Computed values

Q: What does r²SCAN give for Mn4AlB4 [Immm] (element: Al)?
A: The specific surface energy of the easiest face in its most favourable termination is 1.62 J m⁻², the WF of the most easily formed facet in its most stable termination is 4.02 eV and the Al fraction of the lowest-energy surface in top view is 88 %.

Task: estimate the r²SCAN+rVV10 result for strontium magnesium ruthenium oxide (Sr₃Mg₂RuO₃) [P4/nmm, #129].
Answer: specific surface energy of the easiest face in its most favourable termination 0.73 J m⁻²

Q: What does r²SCAN give for cesium rhodium aluminum telluride (CsRh₁₀Al₈Te₂) [I4/mmm, #139]?
A: The specific surface energy of the easiest face in its most favourable termination is 0.24 J m⁻² and the WF of the most easily formed facet in its most stable termination is 1.01 eV.

Task: estimate the r²SCAN+rVV10 result for SrCaNi₂B₂N₂ [P4/nmm, #129].
Answer: specific surface energy of the easiest face in its most favourable termination 0.62 J m⁻² and WF of the most easily formed facet in its most stable termination 1.95 eV

Task: estimate the r²SCAN result for yttrium hafnium nitride (Y₇HfN₈) [Fm3̄m, #225].
Answer: specific surface energy of the easiest face in its most favourable termination 1.07 J m⁻² and WF of the most easily formed facet in its most stable termination 1.81 eV

Q: What does r²SCAN give for La₄CuGaAs₂F₂ [P6̄m2, #187]?
A: The specific surface energy of the easiest face in its most favourable termination is 0.64 J m⁻² and the WF of the most easily formed facet in its most stable termination is 1.78 eV.

Task: estimate the r²SCAN result for Sr2Zr3N5 [P21/m].
Answer: specific surface energy of the easiest face in its most favourable termination 0.86 J m⁻² and WF of the most easily formed facet in its most stable termination 1.67 eV

Task: estimate the r²SCAN result for KSc4GeAs2Te2 [R-3m].
Answer: specific surface energy of the easiest face in its most favourable termination 0.54 J m⁻² and WF of the most easily formed facet in its most stable termination 1.13 eV

Task: estimate the r²SCAN result for Sc₃SiB₆ [Pmma, #51] (element: Si).
Answer: specific surface energy of the easiest face in its most favourable termination 0.76 J m⁻², WF of the most easily formed facet in its most stable termination 5.06 eV and Si fraction of the lowest-energy surface in top view 94 %

Task: estimate the r²SCAN result for barium titanium molybdenum nitride (BaTi₃₀Mo₆N₃₉) [P3̄1m, #162].
Answer: specific surface energy of the easiest face in its most favourable termination 0.60 J m⁻² and WF of the most easily formed facet in its most stable termination 2.69 eV

Task: estimate the r²SCAN result for CsLa3Ir3Si10 [Pmmn].
Answer: specific surface energy of the easiest face in its most favourable termination 0.03 J m⁻² and WF of the most easily formed facet in its most stable termination 1.33 eV

Task: estimate the r²SCAN result for magnesium zirconium nitride (MgZr₂N) [R3̄m, #166].
Answer: specific surface energy of the easiest face in its most favourable termination 0.67 J m⁻² and WF of the most easily formed facet in its most stable termination 3.97 eV